Calculated properties

compound & functional & result \\
\hline
hexagonal GaS(0001) with a monoclinic Pt6Si5(001) overlayer & r2SCAN+rVV10 & shortest distance across 2.35 Å; interface dipole 1.06 eV \\
hexagonal AlN(11-20) with a hexagonal ZrB2(0001) overlayer, lattice match 4 & r2SCAN+rVV10 & shortest distance across 2.32 Å; interface dipole 1.13 eV \\
cubic ZnS(110) with a hexagonal NiAs(10-11) overlayer & r2SCAN+rVV10 & shortest distance across 2.17 Å; interface dipole -0.446 eV \\
cubic Rb2SnCl6(111) with a hexagonal Ru7B3(0001) overlayer & r2SCAN+rVV10 & shortest distance across 2.33 Å; interface dipole -0.186 eV \\
Fm-3m NdSb(100) on P63mc ZnO(10-10) & r2SCAN+rVV10 & shortest distance across 2.35 Å; interface dipole -0.570 eV \\
Fm-3m KCl(100) on Cm B4C(010) & r2SCAN+rVV10 & shortest distance across 1.91 Å \\
cubic SrO(100) with a TiSi2(010) (Cmcm) overlayer & r2SCAN+rVV10 & shortest distance across 2.11 Å; interface dipole 3.12 eV \\
monoclinic Ga2S3(010) with a hexagonal Zr(0001) overlayer & r2SCAN+rVV10 & shortest distance across 2.50 Å \\
F-43m CdSe(111)A on R-3c Ga2O3(0001) & r2SCAN+rVV10 & shortest distance across 2.40 Å \\
Im-3m Fe(110) on Pm-3m ScF3(110) & r2SCAN+rVV10 & shortest distance across 2.02 Å; interface dipole -1.14 eV \\
rhombohedral CdCl2(0001) with a fcc Pt(100) overlayer & r2SCAN+rVV10 & shortest distance across 2.78 Å; interface dipole 0.921 eV \\
cubic Si(110) with a rhombohedral Ni3C(10-14) overlayer & r2SCAN+rVV10 & shortest distance across 2.21 Å; interface dipole -0.737 eV \\